Calculated properties

Task: estimate the LAK ΔSCF on r²SCAN geometries result for an Al atom (bonded to 1 O at 1.83 Å and 8 Ti at 2.67 to 3.16 Å; bonded to the added O; 4.1 Å into the electrode from the electrode's outer plane) at interstitial O (4.1 Å into the electrode from the electrode's outer plane) in a stack of Ti<sub>3</sub>AlC(001)/m-HfO<sub>2</sub>(001)/Ti<sub>3</sub>AlC(001) stack (remark: atoms' shifts narrowly missed their lab check; one small model of the interface; the stack's own moments are left out).
Answer: BE(Al 2p) from the Fermi level after calibration against a single measured line 72.56 eV

Task: estimate the PBEsol ΔSCF on r²SCAN geometries result for an Al atom (bonded to 5 O at 1.76 to 2.00 Å; 2.2 Å from the defect's centre; 4.0 Å into the amorphous Al2O3 from the electrode's outer plane) at an O vacancy (3.9 Å into the amorphous Al2O3 from the electrode's outer plane) in a stack of TiN(001)/amorphous Al<sub>2</sub>O<sub>3</sub>/TiN(001) with an excess of 5.2 O atoms nm⁻² (remark: atoms' shifts narrowly missed their lab check; one small model of the interface; the stack has a lower, rebuilt form; the oxide's binding energies are probably too high).
Answer: BE(Al 2p) from the Fermi level after calibration against a single measured line 74.44 eV